Simulation summary

compound, space group, method, remark, transverse elastic wave velocity in the polycrystal [km/s], θD^el [K]
FeIr4Zn, "P4/mmm, no. 123", PBEsol, not the ground state, 2.772, 386.3
Ge2TeS3, "C2, no. 5", MACE-MPA-0 (machine-learned potential), -, 1.860, 202.3
Fe5Ir4, "I4/mmm, no. 139", PBEsol, not the ground state, 3.108, 445.5
CuAuAl2Se4, "I-4, no. 82", PBEsol, -, 1.935, 229.6
Hf3Ni4Ge2Si2, "Immm, no. 71", PBEsol, -, 3.258, 446.1
Sn4Ge6SiC, "Cm, no. 8", r2SCAN, -, 2.820, 322.4
Fe3Ga2SiGe3, "Cmcm, no. 63", SevenNet-0 (machine-learned potential), -, 1.876, 262.9
Cu5NiSn2, "Pmm2, no. 25", MACE-MPA-0 (machine-learned potential), -, 2.092, 289.8